compound & case & method & remark & net μ_spin per cell [μ_B] & highest spin moment of any atom [μ_B] \\
\hline
sulvanite-type copper tantalum sulfide & iodine incorporated on the sulfur sublattice (IS), 1 in 16 & GGA-PBEsol & doubtful: the moment doesn't fit the electron count, so bands are partly filled on this k-mesh & 0.563 & 0.128 \\